{"compound": "cooperite (PtS)", "method": "r²SCANh", "total magnetic moment per atom [μB/atom]": 0.00}
{"compound": "Cu5 K1 Si3", "space_group": "Cmcm, No. 63", "method": "DFT-r2SCAN", "total magnetic moment per atom [μB/atom]": 0.00}
{"compound": "As2 Cs1 Ta1", "space_group": "I-42d, No. 122", "method": "r²SCAN+rVV10", "total magnetic moment per atom [μB/atom]": 0.00}
{"compound": "GaZrTaO6", "space_group": "P321", "method": "DFT-r2SCAN", "total magnetic moment per atom [μB/atom]": 0.00}
{"compound": "Co2 P1", "space_group": "P4/nmm, No. 129", "method": "DFT-r2SCAN", "total magnetic moment per atom [μB/atom]": 0.00}
{"compound": "Ba4 Cu3 O9 Se1", "space_group": "R3m, No. 160", "method": "r²SCAN+U", "total magnetic moment per atom [μB/atom]": 0.00}
{"compound": "BiAs", "space_group": "R32", "method": "r²SCAN+D4", "total magnetic moment per atom [μB/atom]": 0.00}
{"compound": "C2 Mo1 Ta1", "space_group": "P6_3/mmc, No. 194", "method": "DFT-PBEsol", "total magnetic moment per atom [μB/atom]": 0.00}